DFT results

formula & space group & system & method & average DOS within approximately ±0.4 eV of the Fermi level [states/eV per atom] \\
\hline
Pb7SiC4 & P3m1 & 8 GPa & r2SCAN+rVV10 & 0.297 \\
PtTi & C2/m & - & EV93 & 1.026 \\